First-principles data

formula, symmetry, theory, result
orthorhombic Ag2 Cr1 Te4, "Imma, No. 74", r²SCAN+rVV10, silver 4d occupation number per atom 9.8; barycentre of the filled part of the Ag 4d band referenced to the Fermi energy -4.79 eV; chromium 3d occupation number per atom 4.9; barycentre of the filled part of the Cr 3d band referenced to the Fermi energy -2.21 eV; tellurium 5s occupation number per atom 1.8; barycentre of the filled part of the Te 5s band referenced to the Fermi energy -11.32 eV
Fr2RbTlCl6, Fm-3m, r²SCAN+rVV10 shifted to the HSE06 gap, optical absorption edge at 10 μm⁻¹ (direct transitions only) 4.45 eV; α_direct at λ = 589 nm 0.00 per μm; maximum theoretical PV efficiency for a 0.5-micrometer-thick absorber (direct absorption only) 0.0 %